SiO2(101) (α-cristobalite, single SiOH: 4.9 nm⁻²), C atom (in a molecule with no bond to the surface; bonded to 2 H, O and C; one of 3 alike) of intact adsorbed (3-aminopropyl)triethoxysilane, 0.61 nm⁻² coverage | r2SCAN on r2SCAN+rVV10 geometries | ground-state QTAIM charge of C 0.56 e | C Bader charge (core-hole state, incl. hole charge) -0.54 e | adsorbate Bader electron gain in the core-hole state (overstates charge transfer) 0.05 | difference between the highest and lowest initial-state C 1s shifts of like atoms 0.25 eV